According to r2SCAN+D3(BJ)-ATM, C13H10N4O5 (C2) (+1.5% biaxial strain in the (010) plane) has an energy relative to the unstrained cell of 0.386 meV/atom and a mean in-plane stress, positive in tension of 0.400 GPa.

According to PET-MAD-S 1.6 (machine-learned potential), Sn₂NiPd₃Sb₆ (R3̄, #148) (+1% isotropic strain within the (101̄0) plane) has an energy relative to the unstrained cell of 1.545 meV/atom and a mean in-plane stress, positive in tension of 1.072 GPa.

At the PBEsol+D3 level, ordered Ca₃Sn₀.₅Si₀.₅O (P4/mmm, #123) (+1.2% isotropic strain within the (110) plane) shows an energy relative to the unstrained cell of 2.736 meV/atom and a mean in-plane stress, positive in tension of 1.732 GPa.

According to PBEsol, Sc2PdSi2 (C2/m) (-1.2% uniaxial strain along [001]) has an energy relative to the unstrained cell of 1.229 meV/atom and a uniaxial stress, positive in tension of -1.951 GPa.

At the PET-OMAD-S+D3(BJ) (machine-learned potential) level, AgCN (silver(I) cyanide) (R3m, #160) (+0.5% isotropic strain within the (112̄0) plane) (remark: doubtful: it relaxed to a cell whose proportions differ from the given one's by over 8%) shows an energy relative to the unstrained cell of 0.723 meV/atom and a mean in-plane stress, positive in tension of 1.342 GPa.

According to r2SCAN+D3(BJ), ZrSe₂O₆ (P3̄m1, #164) (+3% isotropic strain within the (0001) plane) (remark: doubtful) has an energy relative to the unstrained cell of 15.85 meV/atom.

At the PET-OMAD-S (machine-learned potential) level, ordered Cs₀.₇₅Na₀.₂₅Te (Immm, #71) (uniaxially strained by +1.6% along [001], zero transverse strain) shows an energy relative to the unstrained cell of 1.118 meV/atom and a uniaxial stress, positive in tension of 0.473 GPa.

At the MACE-MPA-0 (machine-learned potential) level, cubic calcium difluoride (+3% isotropic strain within the (110) plane) shows an energy relative to the unstrained cell of 8.738 meV/atom and a mean in-plane stress, positive in tension of 3.221 GPa.